{"formula": "Mn4CuGa", "sg": "P4/mmm", "xc": "r²SCAN", "shear modulus μ [GPa]": 48, "Young's modulus of elasticity [GPa]": 122}
{"formula": "O₇Os₂Sr₂", "sg": "Fd3̄m, #227", "xc": "r²SCAN", "shear modulus μ [GPa]": 92, "Young's modulus of elasticity [GPa]": 234}
{"formula": "Be₂Cu₃O₅", "sg": "P4̄m2, #115", "xc": "r²SCAN+U", "shear modulus μ [GPa]": 43, "Young's modulus of elasticity [GPa]": 121}
{"formula": "Fe₂Nd₂O₃Se₂", "sg": "I4/mmm, #139", "xc": "r²SCAN", "shear modulus μ [GPa]": 47, "Young's modulus of elasticity [GPa]": 120}
{"formula": "B₁₈K₅RbSi₆", "sg": "P3̄m1, #164", "xc": "r²SCAN", "shear modulus μ [GPa]": 86, "Young's modulus of elasticity [GPa]": 199}
{"formula": "Li2NiSn", "sg": "F-43m", "xc": "r²SCAN", "shear modulus μ [GPa]": 41, "Young's modulus of elasticity [GPa]": 102}
{"formula": "Co3CuAl4", "sg": "Im-3m", "xc": "r²SCAN", "shear modulus μ [GPa]": 97, "Young's modulus of elasticity [GPa]": 241}
{"formula": "HgNi₃O₄", "sg": "P3̄m1, #164", "xc": "r²SCAN+U", "shear modulus μ [GPa]": 32, "Young's modulus of elasticity [GPa]": 91}
{"formula": "C₂Hf₃V₂", "sg": "I4/mmm, #139", "xc": "r²SCAN", "shear modulus μ [GPa]": 101, "Young's modulus of elasticity [GPa]": 251}
{"formula": "BeCrMnO₄", "sg": "P2₁/c, #14", "xc": "r²SCAN+U", "shear modulus μ [GPa]": 104, "Young's modulus of elasticity [GPa]": 264}
{"formula": "Mg₄Mn₃NiO₈", "sg": "C2/m, #12", "xc": "r²SCAN+U", "shear modulus μ [GPa]": 101, "Young's modulus of elasticity [GPa]": 253}
{"formula": "As₄Fe₄LaLi₂", "sg": "I4/mmm, #139", "xc": "r²SCAN", "shear modulus μ [GPa]": 39, "Young's modulus of elasticity [GPa]": 99}